{"compound": "H atom transfer from adsorbed SiHF2 to the Si-terminated Mo5Si3(110) surface, leaving SiF2*", "method": "rev-vdW-DF2", "remark": "this method missed its lab check", "ETS − EIS, with the adsorbed reactant as initial state [eV]": 0.81}
{"compound": "clean NiSi(010) surface (indexed in Pnma with b as the shortest axis)", "system": "I atom (bonded to 2 Ni of the surface) of reacted HfI4 (split into HfI2 (on Ni and Si), I (on Ni) and I (on Si)), coverage 0.89 per nm²", "method": "r²SCAN ΔSCF on r²SCAN+rVV10 geometries", "remark": "not checked against measurements; the thin slab distorts; the surface is metastable, as it has a lower form; other products may be lower", "ΔBE(I 3d5/2) vs. I bonded to Hf in HfI4(g) (adsorbate-free surface work function Φ added) [eV]": -2.72, "I 3d5/2 BE shift, initial-state part (adsorbate-free surface WF added, reference: I bonded to Hf in gas-phase HfI4) [eV]": -0.19, "I 3d5/2 BE shift due to final-state effects, referenced to I bound to Hf in HfI4 vapor (WF of the adsorbate-free surface added to the BE) [eV]": -2.53}